Computed values

r2SCAN run on Zr2Co3NiSi4 (P-4m2) (remark: doubtful) finished: orbital moment of the most magnetic element = 0.013 μB
r2SCAN run on TaAu3 (Pmmn), in the unit cell of ZrAu3 finished: density of states within about 0.2 eV of the Fermi level = 0.355 states/eV per atom, shear modulus (Hill average) = 46.40 GPa, Young's modulus (Hill average) = 125.1 GPa, Poisson's ratio (Hill average) = 0.348, longitudinal speed of sound in a polycrystal = 3.366 km/s, transverse speed of sound in a polycrystal = 1.626 km/s